DFT results

1. MnSc2Se2S2 in Cm: DFT-r2SCAN bulk modulus K 61 GPa
2. ordered Ga0.8Al0.2N in #119: r2SCAN+rVV10 formation energy -0.90 eV/atom